DFT results

PBE0-D3(BJ)//ωB97X-D3(BJ) predicts that the gas-phase dissociative electron attachment e⁻ + SiH3(OMe) → SiH3 + OCH3⁻ (remark: not checked against measurements) has an E<sub>th</sub> (thermochemical, 0 K) of 3.02 eV. r2SCAN+rVV10//rev-vdW-DF2 predicts that the reaction SiF3N(CH3)2* → N(CH3)2* + SiF3* on Ni/Si-terminated NiSi(111) (remark: not checked against measurements) has a reaction energy with each species adsorbed separately of -0.75 eV. optB88-vdW//rev-vdW-DF2 gives Al(CH3) adsorbed on Ru(10-11) (remark: the same calculation in rev-vdW-DF2 missed its lab check) a formation energy relative to Al(s), CH<sub>4</sub>(g) and H<sub>2</sub>(g) of -1.58 eV. r2SCAN+rVV10 gives non-polar orthorhombic HfO<sub>2</sub> (space group Pbcn) doped with 9.38 cat.% Co and charge-balanced by oxygen vacancies on 4.69% of oxygen sites (fully relaxed Hf<sub>29</sub>Co<sub>3</sub>O<sub>61</sub> supercell, one special quasi-random structure) (remark: not checked against measurements) a shortest pseudocubic lattice parameter of 4.906 angstrom, a length of the middle pseudocubic axis of 5.201 angstrom and a longest pseudocubic lattice parameter of 5.674 angstrom. ωB97M-V//ωB97X-D3(BJ) predicts that gaseous IrCp(PH3)⁺ (cation of: (cyclopentadienyl)(phosphine)iridium) has a ground-state multiplicity of 2. transition-state theory on r2SCAN+rVV10 predicts that the reaction N-H* + MoO2Cl2 → N-MoO2Cl* + HCl at a full inhibitor layer of dichlorodimethylsilane (bound by SiMe2Cl2 + H* → SiC2H6Cl* + HCl; 2.6 per nm²), less one molecule per cell, on amorphous Si<sub>3</sub>N<sub>4</sub> film surface with NH<sub>2</sub> and NH site densities of 4.3 and 4.3 nm⁻², respectively (1.16 nm² slab cell, gas phase at 10 Pa) (remark: not checked against measurements; from a constrained structure, not a true saddle; its edge-sharing tetrahedra may be unusually reactive; one patch of a glass that a learned potential made; the products lie above the transition state; the slab has a lower form; with estimated vibrations) has an Arrhenius activation energy of the reaction from the adsorbed state at 400 °C of 0.75 eV, a log10 of the first-order pre-exponential factor for reaction of the adsorbed species in s⁻¹ at 400 °C of 13.2, a log10 of the rate constant from the adsorbed state in s⁻¹ at 400 °C of 7.6 and a lg of the reactive collision probability at the surface at 400 °C of -3.8. HSE06 on r2SCAN geometries predicts that an O atom (bonded to 1 In and 3 Zn; 3.12 Å from the defect) at an O vacancy holding one H (charge +1; as H on metal; the missing O was bonded to 1 In and 3 Zn; nearest metals Zn at 1.9 Å, Zn at 1.9 Å, Zn at 2.5 Å, In at 2.7 Å and In at 3.3 Å) in amorphous InZnO_x (In/Zn = 1/3) (remark: such values missed their lab check; a learned potential made the glass; the structure isn't a minimum in HSE06) has a ¹⁷O QCC (C_Q) of 1.85 MHz. rev-vdW-DF2//r2SCAN+rVV10 predicts that a rearranged OH-bearing amorphous SiO<sub>2</sub> slab with 2.8 Cl atoms per nm² in place of OH (in-plane supercell area: 1.45 nm2) (remark: a rebuilt layer, which a real surface needn't reach; one patch of a glass that a learned potential made) has a modification-induced vacuum level shift, measured against the potential deep inside the slab of 0.74 eV. optB88-vdW//rev-vdW-DF2 gives the reaction Al(N(CH3)2)(dmap)* → Al(N(CH3)2)* + dmap* on Al/Ni-terminated NiAl(110) (dmap: 1-dimethylamino-2-propoxide) (remark: this method puts whole depositions too far uphill) a reaction energy with each species adsorbed separately of 1.17 eV. r2SCAN+rVV10 gives octafluorocyclobutane adsorbed on amorphous HfO2 with 6.7 OH per nm² (coverage 0.84 × 10¹⁴ cm⁻², molecular state) (remark: one small patch, and a learned potential made the glass) a shortest F_ads–Hf_surf bond distance of 2.94 angstrom and a largest C-F bond length change upon adsorption of 0.018 angstrom. ωB97M-V//ωB97X-D3(BJ) gives the gas-phase ion-pair formation e⁻ + ZrCl3(NEt2) → ZrCl3⁻ + NEt2⁺ (rearranged) + e⁻ (remark: not checked against measurements; a ground state's spin is unsure) an E<sub>th</sub> (thermochemical, 0 K) of 7.51 eV. PBEsol ΔSCF on r2SCAN+rVV10 geometries predicts that a C atom (bonded to H, 2 C and Ru; one of 9 alike) of intact adsorbed RuCp2 on bare Si(100) p(2×2) surface with tilted dimers (surface concentration Γ = 0.85 nm⁻²) (remark: its lab check passed, but had no case like this; partly dissociated, with a bond stretched by over 18%) has a binding energy E<sub>b</sub> of the carbon 1s level with respect to the vacuum level of the surface without adsorbates (calibrated to one measured line) of 290.05 eV. ωB97M-V//r2SCAN+rVV10 gives the etch reaction YF3(s) + HI(g) → YF2I(g) + HF(g) of bulk solid YF<sub>3</sub> (Pnma) (remark: only r2SCAN+rVV10 has a lab check's verdict) a net reaction energy per atom removed of 4.83 eV. r2SCAN molecular dynamics gives a recoiling Si atom in SiC (P63mc) (4H polytype, on one of the polytype's inequivalent sites, bonded to 4 C, 192-atom cell at 0 K, kicked along [0 1 -1 0.21], 68° from pointing at a bonded neighbour, on a line that passes 1.7 Å from the Si atom 2.6 Å ahead, one trajectory after a recoil of 24.8 eV) a PE at 3.45 fs, referenced to the perfect lattice of 1.79 eV, a PE at 5.18 fs, referenced to the perfect lattice of 3.27 eV, a PE at 7.87 fs, referenced to the perfect lattice of 5.51 eV, a PE at 11.68 fs, referenced to the perfect lattice of 9.05 eV, a PE at 17.04 fs, referenced to the perfect lattice of 13.21 eV and a PE at 25.5 fs, referenced to the perfect lattice of 15.30 eV. HSE predicts that an O vacancy holding one H (charge 0; as H on metal; the missing O was bonded to 1 In and 3 Ga; nearest metals Ga at 1.8 Å, Ga at 2.0 Å, Ga at 2.4 Å, In at 2.5 Å and Ga at 3.3 Å) in non-crystalline In–Ga–Zn oxide with [In]:[Ga]:[Zn] = 1:4:1 (remark: not checked against measurements; a learned potential made the glass) has an E<sub>q</sub> − ½(E_(q−1) + E_(q+1)) (> 0: charge state q never stable) of 1.08 eV. rev-vdW-DF2 predicts that the reaction TiH(N(CH3)2)2Cl* + H* → Ti(N(CH3)2)2Cl* + H2* on Al-terminated Al3Ti(110) (remark: this method missed its lab check; the saddle is only one stage's, and another may be higher; DFT didn't follow the whole path) has an activation barrier from reactants adsorbed at infinite separation of 0.80 eV. RPA@PBEsol//r2SCAN+rVV10 predicts that the reaction HCl(g) → HCl(surface, split or whole) on initially bare amorphous Al2O3, after adsorbing 2.7 HCl per nm² (1.11 nm² cell) (remark: not checked against measurements; a rebuilt layer, which a real surface needn't reach; one patch of a glass that a learned potential made) has a cumulative average reaction energy up to this coverage, starting from zero of -1.83 eV. LAK gives Ti2SnC MAX phase (P63/mmc) (remark: not checked against measurements) a G/A (ballistic) across (0001) of 0.325 ×10¹⁵ S/m², a G/A (ballistic) across (10-10) of 0.645 ×10¹⁵ S/m², a G/A (ballistic) across (11-20) of 0.648 ×10¹⁵ S/m², a G/A (ballistic) across (10-11) of 0.648 ×10¹⁵ S/m² and a ⟨G/A⟩ in the ballistic limit, averaged over all plane normals of 0.578 ×10¹⁵ S/m². ωB97M-V//ωB97X-D3(BJ) gives the gas-phase addition reaction of RuOF<sub>4</sub> with CH<sub>3</sub>OH giving Ru(CH<sub>3</sub>O)(OH)F<sub>4</sub> (remark: not checked against measurements; spin-contaminated) an enthalpic barrier at 298 K from infinitely separated reactants along the triplet reaction path of 88.0 kJ mol⁻¹. a mean-field microkinetic model on r2SCAN+rVV10//rev-vdW-DF2 (worse than guessing on published processes) gives ABC-type thermal ALD of TiAl (A = Ti(C<sub>6</sub>H<sub>6</sub>)<sub>2</sub>, B = AlI<sub>3</sub>, C = H<sub>2</sub>) on the Al-terminated γ-TiAl(110) surface (doses: 10 Pa for 2 s then 100 Pa for 10 s then 100 Pa for 10 s, with 5 s purges) (remark: this model missed its lab check; the model has no sink for the precursor's carbon, so any that stays limits growth; saturation is unsure, as dense layers rebuild the surface; the slab's lower magnetic state isn't used; no growth of TiAl, with solid TiC favoured; that may be false, as this functional puts deposition too far uphill; the lack of growth may be false, as a ligand can't leave in the model) a net number of Al atoms deposited per unit area per cycle at 100 °C of 0.00 atoms/nm², a net number of Ti atoms deposited per unit area per cycle at 100 °C of 0.00 atoms/nm², a net number of Al atoms deposited per unit area per cycle at 200 °C of 0.00 atoms/nm² and a net number of Ti atoms deposited per unit area per cycle at 200 °C of 0.00 atoms/nm². ωB97M-V/SMD//B3LYP-D4 gives the aqueous cleavage of the Si-N bond of Si(NH2)F2-N(SiH3)2 (a cluster model of silicon nitride) by F⁻ (3 further explicit waters, etchant at 1 mol/L, an alternative to the lowest path found, associative path) (remark: this method missed its lab check; ωB97M-V's Si-N barriers are far below those from measured etch rates) a free energy of activation ΔG<sub>act</sub> (25 °C, max. rise from reactants or any prior minimum) of 71.6 kJ mol⁻¹. HISS predicts that interstitial Ga (Ga<sub>i</sub>) in ZnGaInO<sub>4</sub> (P2/m, no. 10) (cation-ordered structure, total magnetic moment 0 μB for q = +3 and 1 μB for q = +2, metastable configuration at q = +3) (remark: the same atoms are lower as another defect; one charge is never the lowest (negative U); this method missed its lab check) has an ε(3+/2+) − E<sub>v</sub> of 3.35 eV and an E<sub>c</sub> − ε(3+/2+) of 0.69 eV. GGA-PBEsol predicts that orthorhombic Pca2_1 ZrO<sub>2</sub> with Y and Si on 6.25% and 3.12% of the cation sites and compensating V_O on 1.56% of the O sites (no applied stress, random alloy modelled by one Zr<sub>29</sub>Y<sub>2</sub>SiO<sub>63</sub> SQS, single-domain, axis convention: 1 the longest axis, 3 parallel to P on the fluorite-referenced branch) (remark: not checked against measurements; functionals disagree widely) has a piezoelectric strain coefficient d<sub>33</sub> of -0.7 pm/V and a thin-film piezoelectric coefficient d33,f along c, substrate-clamped of -1.50 pm/V. transition-state theory on r2SCAN+rVV10 gives the reaction MoO2Cl2 → MoO2Cl* + Cl* at a full inhibitor layer of isopropanol (bound by iPrOH → C3H7O* + ½ H2; 3.9 per nm²) on clean molybdenum (110) surface (1.54 nm² slab cell, gas phase at 10 Pa) (remark: not checked against measurements; an upper limit; the inhibitors move aside, over an unknown barrier; with estimated vibrations) a lg of the reactive collision probability at the surface at 400 °C of 0.0. DD-PBE0 predicts that the F_O defect in a-In-Ga-Zn-O with a cation ratio of In:Ga:Zn = 5:1:3 (O site, original bond lengths 1.79 Å (Ga), 1.88 Å (Zn), 2.10 Å (In)) (remark: a learned potential made the glass; not checked against measurements; one site in one model) has an energy of reaction of ½F<sub>2</sub> with the oxygen vacancy of charge 0 to give a filled site of charge +1 (Fermi level at the bottom of the conduction band, negative if energetically favourable) of -4.24 eV and an energy of reaction of ½F<sub>2</sub> with the oxygen vacancy of charge +2 to give a filled site of charge +1 (Fermi level at the bottom of the conduction band, negative if energetically favourable) of -4.19 eV. r²SCAN predicts that polar orthorhombic (Pca21) Hf<sub>0.5</sub>Zr<sub>0.5</sub>O<sub>2</sub> with Eu on 6.25% of the cation sites and compensating vacancies on 1.56% of the O sites (no applied stress, random alloy modelled by one Hf<sub>15</sub>Zr<sub>15</sub>Eu<sub>2</sub>O<sub>63</sub> SQS, single-domain, axis convention: 1 the longest axis, 3 parallel to P on the fluorite-referenced branch) (remark: not checked against measurements) has a piezoelectric tensor component e<sub>33</sub> of -1.37 C/m2, a piezoelectric tensor component e<sub>31</sub> of -1.64 C/m2, a piezoelectric tensor component e<sub>32</sub> of -1.64 C/m2, a piezoelectric tensor component e<sub>15</sub> of -0.27 C/m2 and a piezoelectric tensor component e<sub>24</sub> of 0.64 C/m2. PBE0-D3(BJ) on r2SCAN+rVV10 geometries predicts that one Xe atom in amorphous SiCN:H with a hydrogen content of 21 at.% (simulation cell Si<sub>46</sub>N<sub>32</sub>C<sub>26</sub>H<sub>28</sub>) (remark: not checked against measurements; the glass is a bond-switching model; in some cells counted from a lower form of the glass, or the gas only turns or shifts at the saddle) has a median permeation activation energy E<sub>P</sub> (5 cells, maximum along the most favorable pathway through the glass, measured from the free gas) of 4.20 eV and a median diffusion activation energy E<sub>D</sub> (5 cells, maximum along the most favourable pathway through the glass, measured from the most stable site) of 3.79 eV. rev-vdW-DF2 gives a layer of C adatoms on tetragonal MoSi<sub>2</sub>(110) with Mo/Si termination (periodic surface cell of 1.25 square nanometres) (remark: the surface itself rearranges; at best metastable in rev-vdW-DF2; may be far too high, as forms that rebuild the surface were set aside) an electron work function at a surface coverage of 9.6 nm⁻² of 5.36 eV and a mean atoms-in-molecules (Bader) net charge per adsorbate at 9.6 per square nanometre of -2.04 e. rev-vdW-DF2 predicts that atomic H adsorbed on Co/Si-terminated CoSi(100) has a smallest bond length between H of the adsorbate and Co of the surface of 1.64 angstrom and a smallest bond length between H of the adsorbate and Si of the surface of 1.73 angstrom. RPBE//rev-vdW-DF2 gives Al(CH3CH(CH2)CH3)F2 adsorbed on Al-terminated RuAl(100) (remark: the same calculation in rev-vdW-DF2 missed its lab check on binding energies) a Gibbs free energy change on adsorption (harmonic) at 200 °C and 10 Pa of -0.19 eV, a Gibbs free energy change on adsorption (harmonic) at 300 °C and 10 Pa of 0.10 eV and a Gibbs free energy change on adsorption (harmonic) at 400 °C and 10 Pa of 0.39 eV. transition-state theory on r2SCAN+rVV10 gives the reaction HfCl4 → HfCl3* + Cl* at a full inhibitor layer of acetic acid (bound by AcOH → C2H3O2* + ½ H2; 6.7 per nm²) on clean copper (111) surface (1.48 nm² slab cell, gas phase at 10 Pa) (remark: not checked against measurements; from a constrained structure, not a true saddle; the inhibitors move aside, over an unknown barrier; the top may be a constrained point on the way into the layer; with estimated vibrations) a log10(net TOF / s⁻¹) at 150 °C, without competing reactions of 4.2, a log10(net TOF / s⁻¹) at 250 °C, without competing reactions of 4.1 and a log10(net TOF / s⁻¹) at 350 °C, without competing reactions of 4.0. PBEsol + Landauer transport gives the Σ9 (221)[1-10] symmetric tilt grain boundary in L12 Al3Sc (remark: the same calculation in r2SCAN missed its lab check on pure metals' clean boundaries) a specific resistance of 1.72 fΩ m², a 1 − T̄ (T̄ = mean electron transmission probability) of 49.0 % and a specific Landauer conductance (per unit area) of 0.2853 ×10¹⁵ S/m².